DFT results

| compound | case | theory | remark | activation barrier from the adsorbed reactant [eV] | energy of the transition state relative to the gas-phase reactant [eV] |
|---|---|---|---|---|---|
| dissociation of adsorbed SiCl4 into SiCl3* and Cl* on Si-terminated TaSi2(10-12) bearing 3.9 N(CH3)2 per nm² | slab area 1.53 × 10⁻¹⁴ cm² per cell | rev-vdW-DF2 | this method missed its lab check on clean surfaces' barriers; the barrier may be too low, as DFT didn't follow the whole path | 1.16 | 0.78 |